Computed values

Na5NpO6 [C2/m] was studied in r2SCAN, where its volumetric mass density equals 4.83 g/cm^3, its energy relative to competing phases equals -40 meV atom⁻¹ and its E_coh equals 4.50 eV atom⁻¹.